Simulation summary

* MgNiO3 (space group R-3), (0001) surface, 4.5 Å film: LDA (remark: doubtful: it includes the strain energy of another functional's geometry) γ$_{surf}$ 1.3 J/m^2
* RuPd$_{5}$GeSi$_{2}$ (space group Amm2), (110) surface plane, 5.2 Å thick layer: HSE06 (remark: doubtful: it includes the strain energy of another functional's geometry) γ$_{surf}$ 1.5 J/m^2
* InAl$_{3}$Sb$_{4}$ (space group R3m), (11$\bar{2}$0) surface plane, 8.8 Å thick layer: LDA (remark: doubtful: it includes the strain energy of another functional's geometry) γ$_{surf}$ 0.7 J/m^2
* BaMg5Pt2 (space group Immm), (010) surface, 12.2 Å film: r2SCAN γ$_{surf}$ 0.8 J/m^2
* La$_{5}$Cu$_{4}$Zn (space group P4/mmm), (101) surface plane, 3.5 Å thick layer: r2SCAN+rVV10 γ$_{surf}$ 1.2 J/m^2
* CoAuIn (space group P3m1), (11$\bar{2}$0) surface plane, 6.7 Å thick layer: MACE-MPA-0 (machine-learned potential) γ$_{surf}$ 0.7 J/m^2
* Ti$_{3}$Cu$_{4}$Si$_{2}$ (space group P$\bar{6}$2m), (10$\bar{1}$0) surface plane, 20.9 Å thick layer: HISS (remark: doubtful: it includes the strain energy of another functional's geometry) γ$_{surf}$ 2.4 J/m^2
* Hf$_{3}$TaMn$_{4}$ (space group P4/mmm), (110) surface plane, 4.4 Å thick layer: PET-OMat-S (machine-learned potential) γ$_{surf}$ 1.9 J/m^2
* In$_{2}$VO$_{5}$ (space group Cmcm), (001) surface plane, 10.3 Å thick layer: SevenNet-0 (machine-learned potential) γ$_{surf}$ 0.6 J/m^2
* HfCu$_{2}$ (space group P6/mmm), (11$\bar{2}$0) surface plane, 8.4 Å thick layer: vdW-DF3-opt2 (remark: doubtful: it includes the strain energy of another functional's geometry) γ$_{surf}$ 2.2 J/m^2
* Pd3Cu (space group P63/mmc), (0001) surface, 4.4 Å film: PBEsol γ$_{surf}$ 1.6 J/m^2
* VMnFeAl (space group F-43m), (110) surface, 4.0 Å film: PET-OMat-S (machine-learned potential) γ$_{surf}$ 2.3 J/m^2
* TiNi4 (space group I4/m), (110) surface, 4.0 Å film: PBEsol γ$_{surf}$ 2.9 J/m^2
* Cs$_{2}$PdSb$_{2}$ (space group Cmcm), (010) surface plane, 22.6 Å thick layer: LAK (remark: doubtful: it includes the strain energy of another functional's geometry) γ$_{surf}$ 0.2 J/m^2
* ScW (space group P4/nmm), (001) surface plane, 22.5 Å thick layer: r2SCAN γ$_{surf}$ 0.8 J/m^2
* PtPd$_{2}$Al (space group I4/mcm), (101) surface plane, 8.9 Å thick layer: HSE06 (remark: doubtful: it includes the strain energy of another functional's geometry) γ$_{surf}$ 1.5 J/m^2